First-principles data

AgCl<sub>2</sub>Cu [P3m1] (under biaxial strain of +2.4% in the (0001) plane) was studied in PET-OMat-S (machine-learned potential), where its lowest zone-centre optic mode frequency (negative when imaginary) equals 21.40 cm^-1.
rhombohedral KNbO<sub>3</sub> [R3m] (under 4 GPa pressure) was studied in GGA-PBEsol, where its lowest zone-centre optic mode frequency (negative when imaginary) equals 164.3 cm^-1, its average high-frequency dielectric constant equals 5.760 and its directionally averaged long-wavelength refractive index equals 2.400. Experimentally, KNbO3 (Amm2) at ambient pressure has an electronic permittivity of 4.5 (single crystal, at 1060 nm, square of refractive index at 1.06 um) and a refractive index of 2.21 (single crystal).
Within rigid-ion Morse (force field), GeMg<sub>4</sub>O<sub>8</sub>Si [P3m1] is found to have a lowest zone-centre optic mode frequency (negative when imaginary) of 86.64 cm^-1.
CuAu-type NiPt was studied in BLYP, where its lowest zone-centre optic mode frequency (negative when imaginary) equals 158.8 cm^-1.
Ni<sub>3</sub>Pd<sub>2</sub>Pt<sub>3</sub> [Pmmm] was studied in MACE-MPA-0 (machine-learned potential), where its lowest zone-centre optic mode frequency (negative when imaginary) equals 84.24 cm^-1.
Within SevenNet-l3i5 (machine-learned potential), PdRuSi<sub>2</sub> [Pmc2<sub>1</sub>] is found to have a lowest zone-centre optic mode frequency (negative when imaginary) of 76.63 cm^-1.
Within PET-OMat-S (machine-learned potential), FeO<sub>6</sub>Pb<sub>2</sub>Zr [Fm-3m] is found to have a lowest zone-centre optic mode frequency (negative when imaginary) of -135.5 cm^-1.
Within PET-OMAD-S (machine-learned potential), CRu<sub>2</sub>Te [Pmn2<sub>1</sub>] is found to have a lowest zone-centre optic mode frequency (negative when imaginary) of 67.82 cm^-1.